BaHfBi2 (R-3m), -2% biaxial strain in the (0001) plane / r2SCAN meta-GGA (remark: without LO-TO splitting) / top optical phonon: 130 cm-1